Calculated properties

Ag3LiSe4Ti (space group P-43m, cubic)
functional: TM
hole effective mass mh* harmonically averaged over directions: 0.573 mₑ